First-principles data

According to r²SCAN+rVV10, against HSE06's band edges, B on C's site in 2H-SiC [P63mc] has an acceptor transition level of the dopant relative to the valence-band maximum of 0.82 eV and a trap depth of the deepest defect level, relative to the nearest band edge of 0.82 eV.
At the r²SCAN+rVV10, against HSE06's band edges level, a Te-for-I substitution (Te_I) in ZnGe₂I₆ [#43] shows an acceptor transition level of the dopant relative to the valence-band maximum of 0.74 eV and a trap depth of the deepest defect level, relative to the nearest band edge of 0.74 eV.
According to r²SCAN+rVV10, against HSE06's band edges, a Si-for-P substitution (Si_P) in beryllium phosphorus nitride [#148] has an acceptor transition level of the dopant relative to the valence-band maximum of 1.00 eV and a trap depth of the deepest defect level, relative to the nearest band edge of 1.00 eV.
According to a hydrogen-like model (on r²SCAN's band mass), a Zn-for-Ga substitution (Zn_Ga) in Ga₆AuAg₂Li₃O₁₂ [#12] (remark: a hydrogen-like estimate) has an acceptor transition level of the dopant relative to the valence-band maximum of 0.06 eV and a trap depth of the deepest defect level, relative to the nearest band edge of 0.06 eV.
According to r²SCAN, against HSE06's band edges, a N-for-O substitution (N_O) in V₂U₂CuKO₁₂ [#7] has an acceptor transition level of the dopant relative to the valence-band maximum of 0.73 eV and a trap depth of the deepest defect level, relative to the nearest band edge of 0.73 eV.
At the a hydrogen-like model (on r²SCAN+rVV10's band mass) level, a K-for-Ba substitution (K_Ba) in AgBa₄Na₃Te₄F₄ [#111] (remark: a hydrogen-like estimate) shows an acceptor transition level of the dopant relative to the valence-band maximum of 0.13 eV and a trap depth of the deepest defect level, relative to the nearest band edge of 0.13 eV.
According to r²SCAN, against HSE06's band edges, Na on Mg's site in KLiMgTe2 [P21/c] has an acceptor transition level of the dopant relative to the valence-band maximum of 0.69 eV and a trap depth of the deepest defect level, relative to the nearest band edge of 0.69 eV.
According to r²SCAN, against HSE06's band edges, B on Si's site in AgInSi2O6 [C2/c] has an acceptor transition level of the dopant relative to the valence-band maximum of 1.73 eV and a trap depth of the deepest defect level, relative to the nearest band edge of 1.73 eV.
At the r²SCAN+rVV10, against HSE06's band edges level, a P-for-S substitution (P_S) in ordered BeSe₀.₂₅S₀.₇₅ [#215] shows an acceptor transition level of the dopant relative to the valence-band maximum of 1.43 eV and a trap depth of the deepest defect level, relative to the nearest band edge of 1.43 eV.
At the r²SCAN, against HSE06's band edges level, a Sr-for-Y substitution (Sr_Y) in Rh₃YO₆ [#19] shows an acceptor transition level of the dopant relative to the valence-band maximum of 0.43 eV and a trap depth of the deepest defect level, relative to the nearest band edge of 0.43 eV.
At the r²SCAN+rVV10, against HSE06's band edges level, a P-for-S substitution (P_S) in ordered ZnSe₀.₂₅S₀.₇₅ [#156] shows an acceptor transition level of the dopant relative to the valence-band maximum of 0.44 eV and a trap depth of the deepest defect level, relative to the nearest band edge of 0.44 eV.
According to r²SCAN+rVV10, against HSE06's band edges, Li on Be's site in CdBeS2 [I-42d] has an acceptor transition level of the dopant relative to the valence-band maximum of 0.50 eV and a trap depth of the deepest defect level, relative to the nearest band edge of 0.50 eV.